DFT results

amorphous 1:1:2 indium-gallium-zinc oxide, O atom (bonded to 1 In, 1 Ga and 2 Zn; 3.44 Å from the defect) at an O vacancy holding two H (charge 0; as two H on metals; the missing O was bonded to 3 In and 1 Zn; nearest metals In at 2.1 Å, Zn at 2.3 Å, In at 2.5 Å, In at 2.6 Å and Zn at 3.4 Å) / HSE06 on r²SCAN geometries (remark: such values missed their lab check; a learned potential made the glass; includes a lasting rearrangement of the glass) / nuclear quadrupole coupling constant C_Q of ¹⁷O 1.97 MHz
amorphous 4:2:3 indium-gallium-zinc oxide, O atom (bonded to 3 In and 1 Zn at 2.16 to 2.32 Å), quenched sample no. 5, free of defects / HSE06 on r²SCAN geometries (remark: such values missed their lab check; a learned potential made the glass) / nuclear quadrupole coupling constant C_Q of ¹⁷O 3.96 MHz
amorphous In-Ga-Zn oxide (In:Ga:Zn = 1:1:4), O atom (bonded to 2 In and 2 Zn at 2.01 to 2.22 Å), defect-free, quenched sample 1 / r²SCAN (remark: such values missed their lab check; a learned potential made the glass) / nuclear quadrupole coupling constant C_Q of ¹⁷O 2.13 MHz / asymmetry parameter η of the electric field gradient tensor 0.48
amorphous InGaZnO4 of low density (5.53 g/cm³), O atom (bonded to 3 In at 2.04 to 2.13 Å), defect-free, quenched sample 7 / LAK on r²SCAN geometries (remark: such values missed their lab check; a learned potential made the glass) / nuclear quadrupole coupling constant C_Q of ¹⁷O 4.45 MHz